First-principles data

We ran rigid-ion Morse (force field) on Ca5 O6 Zn1 (space group P-6m2) (+1.5% biaxial strain in the (0001) plane) and found that its cell volume per atom is 16.4 Å3/atom.
When Co7 Fe9 (space group Pm-3m) (-2.4% uniaxial strain along [110]) is calculated with MEAM (force field), the cell volume per atom is 11.6 Å3/atom.
When ordered InP0.75Sb0.25 (space group Amm2) is calculated with GFN1-xTB (tight binding), the cell volume per atom is 28.2 Å3/atom.
We ran vdW-DF-C09 on B3 In1 N3 Sb1 (space group Pmm2) and found that its cell volume per atom is 18.7 Å3/atom.
We ran DFT-PBE on Al7 Co4 Cu3 (space group P3m1) (+1.6% uniaxial strain along [11-20]) and found that its cell volume per atom is 13.3 Å3/atom.
We ran DFT-PBEsol on ordered CdSe0.5Te0.5 (space group P-4m2) (+2% biaxial strain in the (001) plane) and found that its cell volume per atom is 31.5 Å3/atom.
When B2 N1 P1 (space group P3m1) (+3% uniaxial strain along [0001]) is calculated with DFT-PBEsol, the cell volume per atom is 8.9 Å3/atom.
When P2 S3 Ti3 (space group P-62m) is calculated with PET-OMat-S (machine-learned potential), the cell volume per atom is 17.0 Å3/atom.